| crystal | system | theory | remark | result |
|---|---|---|---|---|
| hydroxylated α-cristobalite SiO2(101) (4.9 OH/nm², single silanols) | etch step (*O)3SiF + H2O(g) → (*O)2SiF(OH) + *OH (H2O breaking the Si-O back bond; biaxially strained by -4%), 1.50 nm² cell | HSE06-D3(BJ)//r2SCAN+rVV10 | r2SCAN+rVV10 missed its lab check on barriers | activation barrier relative to the adsorbed reactants 1.91 eV; TS energy relative to isolated reactants 1.25 eV; ΔE‡_rev 1.48 eV |
| (110)-oriented germanium in which every top surface atom carries one H atom | etch step (*Ge)(*GeH)2GeF + HCl(g) → (*GeH)2GeClF + *GeH (HCl breaking the Ge-Ge back bond), 1.36 nm² cell | HSE06-D3(BJ)//r2SCAN+rVV10 with a ωB97M-V cluster correction | r2SCAN+rVV10 missed its lab check on barriers | activation barrier relative to the adsorbed reactants 2.08 eV; TS energy relative to isolated reactants 1.77 eV; ΔE‡_rev 2.00 eV |
| (2×1)-reconstructed Si0.5Ge0.5(100) surface with each dimer atom terminated by one hydrogen atom | etch step (*Ge)2GeH2 → the surface without it + GeH2(g) (GeH2 leaving; once the site has reacted with 1 H2), 1.22 nm² cell | HSE06-D3(BJ)//r2SCAN+rVV10 with a ωB97M-V cluster correction | r2SCAN+rVV10 missed its lab check on barriers; no saddle was found; one random arrangement of the alloy | kinetic barrier 4.15 eV |
| β-phase Si3N4 (0001) surface functionalized with NH2 at 6.0 groups/nm² and NH at 6.0 groups/nm² | etch step (*N)2(*NH)ZrF + HF(g) + H2O(g) → (*N)2ZrF2···*NH2 + H2O(g) (HF adding across the Zr-N back bond (to *NH), with H2O as the proton's relay; Zr in place of the reacting Si atom; the site also has a dative bond to *NH), 1.50 nm² cell | r2SCAN+rVV10 | this method missed its lab check on barriers; a proton is already shared or passed in the adsorbed state | activation barrier relative to the adsorbed reactants 0.51 eV |
| Si(110), with one H on each top Si atom | etch step (*Si)(*SiH)2Si• + CHF3(g) → (*Si)(*SiH)2SiF + CHF2(g) (the dangling bond taking F from CHF3), 1.25 nm² cell | r2SCAN+rVV10 | this method missed its lab check on barriers; semilocal DFT tends to lower or remove radicals' barriers | activation barrier relative to the adsorbed reactants 1.15 eV; TS energy relative to isolated reactants 0.97 eV; reverse barrier from the adsorbed products 1.48 eV; maximum energy increase from any state to any later state along the reaction path, counting desorption 1.15 eV |
| bare Ru(10-10) surface | etch step HF(g) → F (on 1 Ru) + H (on 3 Ru) (HF breaking its H-F bond), 0.92 nm² cell | r2SCAN+rVV10 | not checked against measurements; r2SCAN+rVV10's magnetism here may be an artefact | activation barrier relative to the adsorbed state 0.31 eV; backward reaction barrier 0.98 eV |
| adsorbate-free GaAs(110) | reaction H2S(g) → SH* + H* (dissociative adsorption; SH goes to the Ga atom and H to the As atom) at two bonded surface atoms (bare Ga and bare As), 1.35 nm² cell | RPBE//r2SCAN+rVV10 | r2SCAN+rVV10 missed its lab check on barriers | activation barrier relative to the adsorbed state 0.95 eV; E_TS relative to separated reactants 0.71 eV; backward reaction barrier 1.03 eV |
| hydroxylated monoclinic HfO2(-111) with 2.3 singly coordinated (terminal) OH, 2.3 bridging OH and 2.3 H2O per nm² | reaction O-H* + AlMe3 → O-AlMe2* + CH4 (first ligand exchange), 1.31 nm² cell | r2SCAN+rVV10 | this method missed its lab check on barriers; other bonds change too | activation barrier relative to the adsorbed state 0.52 eV |
| Ge(001)-(2×1), bare except at the reaction site | reaction H* + H* → H2(g) (recombinative desorption) at facing atoms of two dimer rows (Ge-H and Sn-H), 2.56 nm² cell | RPBE//r2SCAN+rVV10 | r2SCAN+rVV10 missed its lab check on barriers | forward reaction barrier, E_a,fwd 1.27 eV; reverse barrier from the adsorbed products 1.19 eV |
| clean GaN(10-10) | etch step *GaCl + Cl2(g) → *GaCl-Cl + Cl (on 1 N), where Cl is shared with Ga (Cl2 splitting its Cl-Cl bond; once the site has reacted with 1 Cl2), 0.99 nm² cell | ωB97M-V//r2SCAN+rVV10 | not checked against measurements; a barrierless path may exist; a higher saddle may lie on the way; a lower path may exist; the saddle covers only a later part of the step | E_a from the initial state of the path 0.60 eV; transition state energy with respect to the separated reactants -2.36 eV |